Calculated properties

tungsten monocarbide in P6̄m2, free-standing (0001) slab, 2.41 nm thick,, 17-layer slab, W-terminated on both sides; DFT-r2SCAN (remark: this method missed its lab check on elements' work functions); work function 5.13 eV